Simulation summary

Formula & Case & Method & Remark & Quadrupole coupling C_Q of ⁶⁷Zn [MHz] & Field-gradient asymmetry η \\
\hline
non-crystalline InGaZnO₄ formed by cooling at 3 kelvin per picosecond & Zn atom (bonded to 4 O at 1.89 to 2.06 Å), quenched structure 1, no defects & r²SCAN & such values missed their lab check; a learned potential made the glass & -23.6 & 0.82 \\